Q: What does ωB97X-D3(BJ) give for the gas-phase addition pathway from MoO₂Cl₂ + H₂S to MoO(OH)(SH)Cl₂?
A: The Hirshfeld charge on the Mo in the product is 0.83 e.